Compound & Space group & System & Functional & Remark & Result \\
\hline
rhombohedral GeSSb$_{2}$Te$_{3}$ & #160 & ultrathin sheet, number of layers: 1 & rev-vdW-DF2 & - & theoretical band gap 0.5 eV \\
trigonal ordered Sn$_{0.25}$Si$_{0.75}$ & #156 & - & DFT-LDA & doubtful: it includes the strain energy of another functional's geometry & formation energy 0.1 eV/atom \\
trigonal ordered Ga$_{0.5}$Al$_{0.5}$As$_{0.5}$Sb$_{0.5}$ & #156 & (11-20) facet, film thickness 4.2 Å & HSE06 hybrid DFT & - & ionization potential 5.8 eV \\
Ta4WC5 & I4/m & (100) surface, 10.6 Å film & PET-OMAD-S (machine-learned potential) & - & surface energy 2.2 J/m2 \\
orthorhombic AlGaHfSc & #74 & - & MACE-MPA-0 (machine-learned potential) & - & shear modulus (Hill average) 57.39 GPa; Young's modulus (Hill average) 142.6 GPa; highest zone-centre vibration of the computed cell 296.8 cm⁻¹; Poisson's ratio (Hill average) 0.242; longitudinal speed of sound in a polycrystal 4.865 km/s; transverse speed of sound in a polycrystal 2.837 km/s \\
MgZnO2 & Cm & Cu substituting for Zn (site 2 of 3), 1 in 9 & SevenNet-l3i5+D3(BJ) (machine-learned potential) & - & substitution energy 2.7 eV \\
Co & - & (0001)-cut slab, thickness ≈ 8 Å, Fe substituted for the outermost Co & DFT (PBEsol) & - & work function 5.1 eV \\
monoclinic CoCu$_{4}$ & #12 & (100) facet, film thickness 11.0 Å & WC & - & work function 4.7 eV \\